DFT results

r2SCAN run on Y2AuSi2 (C2/m) finished: net magnetic moment μ = 0.1 μB/atom
r2SCAN+U run on rhombohedral Br6NpSr (No. 148) finished: net magnetic moment μ = 0.4 μB/atom
r2SCAN run on TaCr2B4 (Immm) finished: net magnetic moment μ = 0.0 μB/atom
r2SCAN run on trigonal AlMnV (No. 156) finished: net magnetic moment μ = 0.0 μB/atom
r2SCAN+U run on triclinic Br8In2PbU (No. 2) finished: net magnetic moment μ = 0.2 μB/atom
r2SCAN+U+rVV10 run on hexagonal Cl3CsNi (No. 194) finished: net magnetic moment μ = 0.0 μB/atom
r2SCAN+rVV10 run on monoclinic Ce2K3NpSe6 (No. 12) finished: net magnetic moment μ = 0.5 μB/atom
r2SCAN run on orthorhombic Cu2C2N3H2Cl2 (No. 74) finished: net magnetic moment μ = 0.1 μB/atom
r2SCAN+U run on GaPuF6 (Fm-3m) finished: net magnetic moment μ = 0.6 μB/atom
r2SCAN+U run on Gd3VO5(OH)3 (P21/m) finished: net magnetic moment μ = 0.0 μB/atom
r2SCAN+rVV10 run on TaI2Br5 (I4mm) finished: net magnetic moment μ = 0.1 μB/atom
r2SCAN+rVV10 run on monoclinic Au2PaRb2Te4 (No. 12) finished: net magnetic moment μ = 0.0 μB/atom